YLuAu6 in #25 by r²SCAN -> average distance between Lu and its 12 nearest neighbours 3.011 Å